Relaxed structures from a DFT study of Ti on Si's site near the interface of Si4O5N2 on Si(001)

They can include metastable forms and reference structures, such as a clean host or a free molecule. Learned potentials proposed many of the starting structures, and made any amorphous part.

A periodic cell (H12N44O108Si307Ti, charge -1, net moment 1 μB), relaxed in HSE06:
472
Lattice="11.5491 11.5491 0 -11.5491 11.5491 0 -0.5436 -0.5228 28.8671" pbc="T T T"
O -0.631 7.371 0.193
O -0.633 18.827 0.172
O 0.389 11.361 0.34
O -11.157 11.343 0.376
O -8.252 11.321 0.366
O 3.308 11.323 0.354
Si -1.253 11.42 0.523
Si 10.304 11.454 0.54
O 5.156 6.041 0.604
Si -6.612 11.256 0.645
Si 4.951 11.259 0.638
Si -2.258 15.379 0.576
O 5.158 17.585 0.637
Si 2.158 3.414 0.688
Si -2.261 3.892 0.711
Si -6.969 7.545 0.691
Si 4.558 7.543 0.669
Si 2.222 15.106 0.671
Si -6.415 14.849 0.82
Si 5.22 14.857 0.845
Si -2.071 7.456 1.019
Si 2.254 7.548 1.03
Si -2.076 19.003 1.007
Si 1.847 11.34 1.143
Si 2.28 19.129 1.058
Si -9.703 11.353 1.174
O 5.549 8.084 1.846
Si -1.986 13.339 1.835
O -5.992 8.084 1.875
Si 9.57 13.353 1.873
Si 1.745 5.463 1.995
Si -2.005 9.582 1.986
Si 9.552 9.588 1.974
Si -6.108 16.789 2.044
Si -6.076 13.026 2.142
Si 5.496 13.018 2.147
Si 5.466 16.8 2.082
Si 1.798 17.065 2.051
Si 1.852 13.371 2.248
Si -2.18 17.066 2.227
Si -2.239 5.57 2.327
Si -6.019 9.674 2.316
Si 5.53 9.667 2.302
Si 1.811 9.399 2.384
Si -9.665 13.333 2.356
Si 1.818 20.964 2.412
Si -3.974 13.277 3.27
Si 7.588 13.266 3.296
Si -0.166 5.561 3.443
Si -3.938 9.663 3.416
Si 7.614 9.65 3.402
Si -0.187 13.409 3.422
Si -4.173 17.149 3.418
Si -0.156 17.104 3.436
Si -0.185 1.852 3.461
Si 3.602 5.549 3.492
Si -4.205 5.645 3.503
Si -0.212 9.453 3.528
Si 3.64 17.108 3.538
Si -0.216 21.004 3.534
Si 3.708 13.271 3.644
Si 3.679 9.557 3.747
Si -7.808 13.244 3.709
Si -7.861 9.562 3.769
Si 7.491 7.605 4.709
Si -4.057 15.201 4.743
Si -0.198 7.495 4.827
Si -4.077 7.642 4.762
Si -0.183 11.447 4.79
Si 11.362 11.441 4.813
Si -3.972 11.495 4.835
Si 7.576 11.477 4.839
Si 7.49 15.202 4.762
Si -0.2 19.044 4.822
Si -0.175 3.71 4.883
Si 3.684 7.498 4.872
Si -7.848 15.242 4.93
Si 3.7 15.228 4.935
Si -0.173 15.251 4.869
Si 3.695 19.062 4.9
Si -7.888 11.422 5.109
Si 3.641 11.441 5.058
Si -2.15 19.076 6.141
Si -2.138 3.701 6.181
Si 1.746 3.685 6.249
Si -2.145 7.536 6.153
Si 1.731 7.535 6.196
Si 5.628 7.549 6.182
Si -5.926 7.569 6.229
Si -2.071 11.445 6.196
Si 5.652 11.418 6.234
Si 9.472 11.435 6.21
Si -5.906 15.228 6.227
Si -2.138 15.247 6.168
Si 1.744 15.23 6.246
Si 5.64 15.216 6.238
Si 1.727 19.082 6.198
Si -9.882 11.43 6.276
Si -5.876 11.414 6.261
Si 1.668 11.435 6.259
Si -2.105 9.482 7.518
Si 1.709 9.475 7.54
Si 9.439 9.471 7.518
Si -2.132 17.175 7.544
Si 1.722 1.782 7.623
Si -5.904 5.624 7.57
Si -2.132 5.631 7.553
Si 1.745 5.63 7.586
Si -5.933 9.483 7.596
Si 5.611 9.472 7.556
Si -5.926 13.32 7.604
Si -2.097 13.341 7.576
Si 1.721 13.327 7.619
Si 5.62 13.308 7.605
Si 9.45 13.338 7.581
Si -5.901 17.178 7.561
Si 1.743 17.176 7.586
Si 1.706 21.02 7.551
Si -0.195 5.633 8.931
Si 3.697 5.634 8.92
Si -7.908 9.499 8.89
Si -4.003 9.486 8.928
Si -0.191 9.488 8.906
Si 3.646 9.494 8.874
Si 7.533 9.483 8.912
Si -7.873 13.303 8.928
Si -4.014 13.308 8.947
Si 3.675 13.298 8.927
Si 7.533 13.303 8.949
Si -0.197 17.18 8.927
Si 3.694 17.181 8.924
Si -0.197 21.032 8.909
Si -0.189 1.779 8.964
Si -4.016 5.629 8.958
Si -0.188 13.327 8.961
Si -4.015 17.18 8.951
Si -0.178 -0.162 10.314
Si -4.027 3.678 10.276
Si -0.175 3.697 10.296
Si -7.89 7.595 10.26
Si -4.013 7.578 10.29
Si -0.174 7.589 10.273
Si 3.658 7.597 10.256
Si 7.53 7.58 10.283
Si -7.895 11.385 10.294
Si -4.024 11.39 10.325
Si -0.175 11.388 10.314
Si 3.658 11.378 10.287
Si 7.522 11.383 10.321
Si -7.866 15.228 10.262
Si -4.027 15.231 10.273
Si -0.174 15.245 10.293
Si 3.683 15.223 10.262
Si -0.176 19.134 10.274
Si -2.111 3.645 11.614
Si 1.77 3.66 11.634
Si -2.082 7.607 11.631
Si -5.965 7.661 11.608
Si 5.581 7.661 11.606
Si -5.95 15.234 11.622
Si -2.112 15.192 11.611
Si 1.771 15.206 11.632
Si 5.599 15.23 11.623
Si -2.088 19.156 11.626
Si 1.745 7.56 11.653
Si -9.791 11.381 11.689
Si -5.984 11.389 11.662
Si -2.092 11.394 11.684
Si 1.762 11.376 11.686
Si 5.565 11.386 11.662
Si 9.454 11.392 11.681
Si 1.745 19.107 11.652
Si -2.062 5.614 12.837
Si -6.007 5.691 12.835
Si 5.537 5.693 12.836
Si -2.068 17.161 12.831
Si -2.106 1.762 13.049
Si 1.756 5.589 12.959
Si -5.983 13.311 13.009
Si -2.104 13.312 13.049
Si 5.567 13.307 13.011
Si 1.757 17.135 12.955
Si 1.744 1.759 13.057
Si -9.747 9.46 13.074
Si -5.931 9.523 13.109
Si -2.101 9.494 13.075
Si 1.8 9.46 13.078
Si 5.615 9.521 13.109
Si 9.447 9.492 13.071
Si 1.747 13.303 13.053
Si -4.03 5.777 14.026
Si -4.034 17.322 14.023
Si -0.21 5.438 14.245
Si -0.213 16.982 14.233
Si 3.697 5.672 14.297
Si 3.701 17.217 14.29
Si -0.187 1.711 14.433
Si -0.153 9.418 14.397
Si -4.067 13.275 14.371
Si -0.183 13.255 14.429
Si 7.482 13.277 14.373
Si -7.872 13.365 14.423
Si 3.676 13.357 14.425
Si -0.152 20.963 14.388
Si -7.836 9.456 14.516
Si 3.711 9.454 14.52
Si -3.993 9.625 14.512
Si 7.555 9.622 14.509
Si -4.215 3.866 15.273
Si -4.223 15.411 15.27
Si -0.122 7.36 15.526
Si -0.124 18.903 15.512
Si -4.013 7.542 15.576
Si -4.017 19.086 15.572
Si 3.605 3.81 15.732
Si 3.609 15.354 15.726
Si -0.269 3.616 15.827
Si -11.736 11.31 15.79
Si -0.188 11.315 15.8
Si 3.729 11.446 15.804
Si -7.812 11.451 15.796
Si -0.269 15.159 15.817
Si -7.8 7.463 15.85
Si 3.742 7.465 15.862
Si -3.931 11.54 16.049
Si 7.614 11.535 16.045
Si -2.484 3.865 16.745
Si -2.487 15.402 16.733
Si -2.061 7.077 16.77
Si -5.931 15.993 16.779
Si 5.619 15.997 16.773
Si -2.063 18.612 16.756
Si -5.758 6.796 16.938
Si 5.788 6.793 16.937
Si 1.694 6.874 16.916
Si 1.701 18.403 16.886
Si 1.743 11.741 17.008
Si -9.801 11.758 16.984
H 1.724 13.24 16.996
H -9.826 13.258 16.959
Si 1.701 15.91 17.039
Si 1.7 4.371 17.052
Si -5.976 11.515 17.301
Si 5.568 11.509 17.301
N -2.255 5.428 17.419
N -2.259 16.963 17.406
Si -1.873 11.516 17.467
Si 9.674 11.494 17.454
O -3.262 14.297 17.749
O -3.258 2.751 17.753
O 1.395 7.834 18.22
O -6.188 10.118 18.194
O 5.354 10.119 18.202
O 1.406 19.351 18.195
O -5.514 15.497 18.322
O 6.032 15.498 18.315
N -1.787 7.642 18.401
O -2.082 10.238 18.442
O 9.45 10.212 18.418
N -5.911 12.898 18.414
N 5.631 12.898 18.406
N -1.793 19.172 18.387
O -1.307 1.073 18.526
O 1.984 3.712 18.535
O -5.247 6.974 18.492
O 6.298 6.97 18.491
O -1.311 12.67 18.524
O 1.975 15.262 18.53
Si -4.658 14.144 18.587
Si 6.887 14.145 18.578
Si -1.855 17.555 18.939
Si -1.849 6.021 18.953
Si -9.702 11.505 19.311
Si 1.839 11.502 19.344
Si -2.165 8.946 19.411
Si -2.168 20.476 19.392
O -0.421 5.467 19.472
O -8.119 8.663 19.542
Si -7.12 9.946 19.537
Si 4.426 9.948 19.549
O -0.426 17.001 19.462
O 3.419 8.674 19.563
N -7.992 11.447 19.589
N 3.552 11.449 19.598
Si 1.824 19.913 19.64
Si 1.814 8.373 19.679
Si -7.018 12.873 19.781
Si 4.526 12.874 19.774
N 1.043 1.486 19.917
Si -4.406 7.075 19.881
N -10.362 9.98 19.946
N 1.041 13.044 19.932
Si -4.409 18.614 19.878
Si -0.678 1.29 20.027
Si 1.913 3.041 20.015
N -3.751 8.681 20.007
N 7.8 8.668 20.004
N 1.187 9.992 20.03
Si -0.683 12.873 20.028
Si 1.918 14.596 20.012
N -3.058 5.951 20.131
O -4.15 13.862 20.086
O 7.38 13.863 20.079
N -3.061 17.484 20.123
N -8.079 14.067 20.56
N 3.477 14.079 20.554
O 1.364 7.109 20.673
O -1.171 9.035 20.741
O 1.36 18.659 20.651
O -1.159 20.558 20.705
O -1.442 2.461 20.843
Si 0.444 5.715 20.83
O -6.139 9.717 20.797
O 5.416 9.712 20.802
O -3.996 11.253 20.82
O 7.553 11.251 20.798
Si 0.445 17.265 20.81
H 6.139 6.839 20.922
H -5.413 6.853 20.921
O -0.938 11.54 20.889
O 10.668 11.517 20.929
O -1.403 14.037 20.903
O 1.313 4.296 20.953
O 1.325 15.856 20.952
Si -4.539 9.749 21.07
Si 7.019 9.746 21.063
Si -0.054 21.695 21.124
Si -0.093 10.197 21.165
Si -4.51 12.742 21.224
Si 7.025 12.735 21.209
N -6.189 12.716 21.324
N 5.349 12.702 21.316
Si -2.525 5.67 21.742
Si -2.528 17.212 21.731
N -0.794 5.908 22.043
N -0.791 17.436 22.033
H -8.646 12.052 22.066
H 2.882 12.091 22.075
Si -7.679 13.152 22.062
Si 3.875 13.167 22.06
Si -2.324 2.668 22.215
O -2.911 4.165 22.178
O -2.913 15.717 22.204
Si -2.303 14.23 22.263
O -3.57 13.225 22.444
O 7.946 13.229 22.429
O -3.464 6.708 22.555
O -4.249 9.271 22.599
O 7.327 9.277 22.593
O -10.858 10.186 22.566
O 0.558 10.393 22.645
O -3.449 18.257 22.553
Si -4.326 7.824 23.328
Si 7.238 7.831 23.322
O -5.911 7.434 23.383
O 5.653 7.454 23.37
O -1.406 2.411 23.485
O -7.603 13.575 23.631
O 3.978 13.596 23.629
O -1.406 14.014 23.578
Si -0.574 6.186 23.745
H 1.28 16.319 23.732
Si -0.597 17.715 23.732
H 1.167 4.663 23.811
O -0.739 7.757 24.148
Si -10.514 10.794 24.061
Si 1.012 10.922 24.14
O -0.776 19.291 24.098
O -0.078 0.353 24.308
N 0.892 5.508 24.294
O 3.271 8.169 24.313
N 0.846 17.008 24.33
H -4.419 4.374 24.394
O -1.916 5.553 24.428
O -8.309 8.067 24.359
O -9.068 11.495 24.359
O 2.513 11.531 24.351
H -4.479 15.935 24.362
O -1.919 17.083 24.449
O 0.042 12.126 24.587
Si -6.825 7.51 24.715
Si 4.724 7.548 24.693
Si -0.991 1.58 24.807
N -3.722 7.773 24.927
Si -7.988 12.589 24.912
Si 3.607 12.603 24.909
Si -1.069 13.229 24.947
N -3.712 19.312 24.924
N 0.894 9.53 25.111
N 0.897 20.995 25.103
N -4.404 4.975 25.204
N -4.444 16.519 25.183
Si -3.136 6.121 25.334
Si -3.167 17.65 25.32
O -6.912 6.031 25.404
O 4.616 6.065 25.374
Si -0.624 8.802 25.391
O -1.758 9.955 25.438
O -6.667 11.8 25.426
O 4.925 11.813 25.421
Si -0.631 20.294 25.371
Si 2.228 8.56 25.517
O 9.795 9.884 25.517
Si -9.343 8.473 25.561
O -2.339 12.49 25.624
O 9.287 12.461 25.593
O -0.208 2.591 25.727
N -6.172 8.628 25.846
N 5.398 8.637 25.845
Si 1.351 5.614 25.971
Si 7.079 8.855 26.048
N -4.285 10.576 26.044
N 7.295 10.577 26.049
O -0.524 14.322 25.992
Si 1.351 17.082 25.983
Si -4.491 8.851 26.051
O -8.499 13.528 26.118
O 3.082 13.522 26.13
Si -5.775 5.161 26.201
O 1.878 7.136 26.172
Si -5.82 16.723 26.18
O 1.832 18.599 26.24
Si -2.653 11.035 26.264
Si 8.931 11.04 26.275
O 2.475 4.505 26.386
O 2.489 16.011 26.403
O 2.985 9.439 26.632
O -8.595 9.357 26.674
Si -5.645 11.476 26.663
Si 5.937 11.476 26.665
O -0.616 19.442 26.739
O -0.653 8.05 26.806
N 5.133 15.242 26.828
N -6.465 15.259 26.814
N -2.636 6.231 26.945
N -2.666 17.722 26.941
N 0.042 5.408 26.988
Si 3.44 14.849 27.026
Si -8.168 14.868 27.007
N 0.006 16.787 27.024
Si -7.1 9.101 27.199
Si 4.456 9.12 27.186
O -5.112 12.866 27.302
O 6.47 12.858 27.312
Ti -0.386 3.479 27.356
Si -1.038 6.588 27.449
Si -0.394 15.149 27.366
O -5.243 17.607 27.426
Si -1.078 18.052 27.438
O -5.217 6.043 27.453
O -4.099 8.408 27.567
O 7.48 8.396 27.559
N -6.467 10.546 27.9
N 5.108 10.551 27.9
O -2.325 11.03 27.858
O 9.234 11.061 27.874
Si -5.506 14.317 27.942
Si -3.907 18.362 27.947
Si -3.885 6.826 27.954
Si 6.123 14.317 27.955
O 4.337 7.921 28.245
O 0.722 14.388 28.238
O -7.174 7.901 28.261
O -1.68 15.113 28.311
O 0.594 2.33 28.465
O -4.032 3.392 28.474
H 1.232 7.309 28.535
O -4.144 14.971 28.519
H 1.216 18.84 28.569
N 3.214 14.545 28.741
N -8.411 14.551 28.717
O -1.536 3.854 28.77
